At the rev-vdW-DF2 level, the band of the bend of OH bonded to Si (the highest in wavenumber of 4 such; one mode per cell) at the reacting site after the step O-Ru(C5H5)* + HCOOH → O-Ru(O2CH)* + CpH (earlier: RuCp2 binds at O-H and loses Cp as CpH) on hydroxylated α-cristobalite SiO₂(101) (single silanols, 4.9 OH/nm²) (1.6 nm² supercell) (remark: such values missed their lab check in r2SCAN+rVV10; the product may have lower forms) shows a harmonic frequency of 1039 cm^-1.
At the rev-vdW-DF2 level, the band of the O-H stretch of OH bonded to Ga and Ti (one mode per cell) at the reacting site after the step O-H* + TiCl4 → O-TiCl3* + HCl on a-InGaZnO₄ surface at a coverage of 6.9 OH/nm² (1.2 nm² supercell) (remark: such values missed their lab check in r2SCAN+rVV10; one small patch, and a learned potential made the glass; the product may have lower forms) shows a harmonic frequency of 3565 cm^-1.